First-principles data

r2SCAN meta-GGA gives Ta3TcS6 (space group P6322) a magnetic moment of 0.00 μB/atom. r2SCAN+rVV10 predicts that NaCaHO (space group P21/m) has a magnetic moment of 0.00 μB/atom.